DFT results

compound, symmetry, system, theory, remark, average nearest-neighbor outward relaxation at the defect site [Å], largest displacement of a host atom [Å]
Al1 Cu1 Se4 Sn1, #74, "point defect V_{Se}^{0} (next to 2 Al, 1 Cu and 1 Sn), 28 atoms/cell", DFT-r2SCAN, -, 0.738, 2.097
Hf3Ti2S4Se6, -, "neutral Ti vacancy (next to 4 S and 2 Se) in a sheet, 30-atom cell", DFT-r2SCAN, "doubtful: the cell, or its vacuum, may be too small for this result", 0.206, 0.693
Hf1 Ni1 Rh1 Sn1, #216, "point defect Hf_{Ni}^{0}, 32 atoms/cell", DFT-r2SCAN, -, 0.094, 0.111
Na2YInI6, R3, "neutral In-on-Na antisite (site 1 of 2), 30-atom cell", DFT-HSE06, -, 0.151, 0.286
Mg1 Sc1 Se2, #164, "point defect V_{Se}^{0} (next to 6 Mg), 36 atoms/cell", DFT-r2SCAN, -, -0.126, 0.153
r-boron nitride, -, "point defect B_{N}^{0}, 64 atoms/cell", r2SCAN+rVV10, -, 0.126, 0.320
SrRuGe3, P63/mmc, "neutral Sr vacancy, 30-atom cell", DFT-r2SCAN, -, -0.165, 0.198
Hf4 Se5 Te5 Zr1, #156, "point defect V_{Se}^{0} (site 3 of 5), 45 atoms/cell", r2SCAN+D3(BJ), -, 0.327, 0.340
Sc1 Te1 Y1, #129, "point defect V_{Sc}^{0}, 24 atoms/cell", DFT-r2SCAN, -, -0.125, 0.315
Bi1 Ge2 Sb3 Te8, #8, "point defect V_{Te}^{0} (site 4 of 8), 42 atoms/cell", r2SCAN+rVV10, -, -0.094, 0.271
Al2 C4 Ta3 Zr3, #156, "point defect V_{Zr}^{0} (site 3 of 3), 36 atoms/cell", DFT-r2SCAN, -, 0.074, 0.096
Ba1 Ge2 Ir1 Pt1, #119, "point defect V_{Ba}^{0}, 25 atoms/cell", DFT-r2SCAN, -, -0.027, 0.149
Al3 As5 Ga3 P1, #1, "point defect V_{As}^{0} (site 1 of 5), 24 atoms/cell", DFT-r2SCAN, -, -0.148, 0.639
Ga2AlPAs2, P3m1, "neutral Al vacancy (next to 1 As and 3 P), 48-atom cell", DFT-r2SCAN, -, -0.003, 0.224
Cl3 H4 K1 Mn1 O2, #2, "point defect V_{K}^{0}, 44 atoms/cell", DFT-r2SCAN, -, 0.070, 0.283
Au3Ag2In3, C2/m, "neutral Au-on-In antisite (next to 3 Ag, 5 Au and 2 In), 24-atom cell", DFT-r2SCAN, -, -0.043, 0.161
Nb3 O10 Ta1, #1, "point defect V_{O}^{0} (site 9 of 10), 28 atoms/cell", DFT-HSE06, -, -0.009, 0.145
Cd6 Cu1 In1 O8, #111, "point defect V_{O}^{0} (next to 3 Cd and 1 In), 32 atoms/cell", DFT-r2SCAN, -, -0.236, 0.259
Ga2 Nb1 V2, #127, "neutral antisite vanadium on the niobium sublattice, 30 atoms/cell", DFT-r2SCAN, -, -0.021, 0.049
N5 Nb1 Ti3 Zr1, #160, "point defect Zr_{Ti}^{0} (site 1 of 3), 40 atoms/cell", DFT-r2SCAN, -, 0.065, 0.141
Au3 Bi5 Sb1, #157, "point defect V_{Bi}^{0} (12-fold site), 27 atoms/cell", DFT-PBEsol, -, -0.167, 1.066
As4 Ga8 P1 Sb3, #8, "point defect V_{Sb}^{0} (site 3 of 3), 32 atoms/cell", DFT-r2SCAN, -, -0.161, 0.615
Al1 Au1 Ca1, #62, "point defect Au_{Ca}^{0}, 24 atoms/cell", DFT-r2SCAN, -, -0.036, 0.176
Ge2 Ni5, #66, "point defect Ni_{Ge}^{0}, 28 atoms/cell", DFT-r2SCAN, -, -0.007, 0.263
Ca1 Ir2 Nb1 Ti1, #119, "point defect V_{Nb}^{0}, 25 atoms/cell", DFT-r2SCAN, -, 0.114, 0.120
Pb6 S1 Te5, #2, "point defect S_{Te}^{0} (site 3 of 3), 24 atoms/cell", DFT-r2SCAN, -, -0.123, 0.372
Au1 In1 Y1, #157, "point defect V_{Au}^{0} (next to 6 In and 3 Y), 27 atoms/cell", DFT-r2SCAN, -, -0.097, 0.261
Al1 Ga6 In1 Sb8, #1, "point defect V_{Ga}^{0} (site 5 of 6), 32 atoms/cell", DFT-r2SCAN, -, -0.269, 0.332
CaLa5S8, I-4, "neutral S vacancy (site 1 of 2), 28-atom cell", DFT-r2SCAN, -, -0.005, 0.155
C3 Ta2 Zr1, #15, "point defect V_{Ta}^{0} (site 1 of 2), 36 atoms/cell", DFT-r2SCAN, -, 0.091, 0.124
Al8 Y1 Zr3, #156, "point defect Zr_{Al}^{0} (site 1 of 4), 36 atoms/cell", DFT-r2SCAN, -, 0.059, 0.095
Al1 F5 K1 Rb1, #47, "point defect V_{K}^{0}, 32 atoms/cell", DFT-r2SCAN, -, 0.078, 0.188